compound; system; method; remark; zinc–oxygen bond length [Å]; shortest Zn–F bond length [Å]; longest Zn–F bond [Å]; substrate–adsorbate bond distance d(Zn–F) [Å]
fluorinated wurtzite ZnO(10-10) (F coverage 11.9 nm⁻²); "surface Zn atom (bonded to O and 2 F, and to F of the adsorbate; 0.8 Å below the adsorbate-free surface's top heavy atom) beside reacted F2 (split into 2 × F (on Zn)), adsorbate coverage of 0.75 per nm²"; r²SCAN+rVV10; "the surface is metastable, as it has a lower form; other products may be lower"; 1.87; 1.93; 1.94; 2.01